First-principles data

formula & space group & theory & result \\
\hline
rhombohedral magnesium hexafluorostannate (MgSnF6) & R-3, no. 148 & r2SCAN shifted to the HSE06 gap & ordinary index no at 589 nm (E ⊥ c) 1.42; refractive index nc at 589 nm 1.41 \\
Tm2Ni12P7 & P-6 & r2SCAN meta-GGA & ΔEf -0.82 eV per atom \\